r2SCAN gives C2 Sc2 V1 [C2/c] an electron-phonon coupling constant λ of 0.265 and an electrons' mean free path at 300 K of 6.081 nm. PBEsol gives ordered Mg0.25Zn0.75S0.75Te0.25 [P3m1] a bulk modulus of 63 GPa. r2SCAN gives Cs2 F1 H2 I3 [Fmm2] (remark: doubtful) a hole mass (harmonic mean over directions) of 0.860 m_e. r2SCAN0 gives InGa2Al3As4Sb2 [Cm] a volume of 25.4 Å³ per atom. GFN1-xTB (tight binding) predicts that Ag4 I5 Na1 [I4/mmm] has an electron effective mass of 0.33 electron masses. PBEsol gives KGa2F7 [Cmmm] an electron effective mass of 0.45 electron masses. HISS gives Cu1 S1 Sc1 Se1 [C2/m] a calculated band gap of 2.24 eV. HSE06 gives SrPdCuGe2 [I-4m2] (at 4 GPa) a calculated band gap of 0.00 eV. PBEsol predicts that Sr2Ag2PAs [P-6m2] has a formation energy of -0.80 eV per atom. HSE12s+SOC gives Al5 As1 Bi2 Se3 [Pmm2] a calculated band gap of 0.90 eV. r2SCAN predicts that C2 Mo2 Nb1 [R-3m] has a resistivity from phonons at 300 K (in the basal plane) of 22.33 μΩ cm, a resistivity from phonons at 300 K (along c) of 35.58 μΩ cm, an electron-phonon coupling constant λ of 0.778 and an electrons' mean free path at 300 K of 3.446 nm. HSE06 predicts that V2Pd3 [I4/mmm] has a density of states within about 0.2 eV of the Fermi level of 0.616 states/eV per atom.